Computed values

compound	symmetry	system	functional	remark	result
Cs2IrF6	Fm-3m	neutral Cs vacancy, 36-atom cell, from the pure elements	LDA	doubtful: it includes the strain energy of another functional's geometry	defect formation energy 5.32 eV
Ca3Ga2O6	I4/mmm	(101) surface, 11.1 Å film	HSE06	-	ionization potential 6.11 eV